Compound & Space group & Case & Method & Surface energy γ [J m⁻²] \\
\hline
Ag2CuSn & Pmmn & (100) surface, 6.9 Å film & DFT (r2SCAN) & 0.77 \\